a free-standing (111) film of 5 cation layers cut from polar orthorhombic (Pca21) ZrO2, polar axis c, with 2 × (O replaced by NH) on each face per 46 Å² cell; r2SCAN+rVV10 (remark: not checked against measurements); film-center polar displacement along the bulk polar direction divided by the bulk polar displacement 72 %; magnitude of the in-plane cation off-centering relative to the anions at the slab center 0.212 Å; surface-normal component of the polar displacement at mid-thickness (cations vs. anions, toward the positive face) 0.064 Å